hydroxylated anatase TiO2(001), with 4.7 terminal OH per nm², surface Ti atom (bonded to 5 O, and to O of the adsorbate; 1.6 Å below the adsorbate-free surface's top heavy atom; Ti-O 1.69 to 2.60 Å, Ti-adsorbate O 2.02 Å) beside the adsorbed product of the step OH* + MeSO3H → O3SMe* + H2O, coverage 0.78 per nm² | r²SCAN ΔSCF on r²SCAN+rVV10 geometries (remark: its lab check passed, but had no case like this; the real surface's full reconstruction is left out; the product may have lower forms; less sure for a transition metal in a compound) | binding energy offset of the titanium 2p3/2 photoemission peak from the substrate's own peak -0.32 eV | initial-state contribution to the Ti 2p3/2 core-level shift relative to the substrate peak -0.63 eV | Ti 2p3/2 final-state shift vs. the substrate line 0.31 eV